triclinic AgAu5Fr2S4 (P-1, triclinic) / HSE06 hybrid DFT (remark: doubtful: it includes the strain energy of another functional's geometry) / ΔH_mix relative to FrAg3S2 (P-3m1) and FrAu3S2 (P-3m1) -5.747 meV atom⁻¹